Computed values

NaCaIrH6 (F-43m), neutral H vacancy, 72-atom cell, from the pure elements
functional: SevenNet-l3i5+D3(BJ) (machine-learned potential)
formation enthalpy: 0.8 eV

AsBiCa₂ (P4/mmm, tetragonal), neutral Bi on the As site (Bi_As), 32-atom cell, μ_i = μ_i(pure element)
functional: PET-MAD-S 1.6 (machine-learned potential)
formation enthalpy: 0.8 eV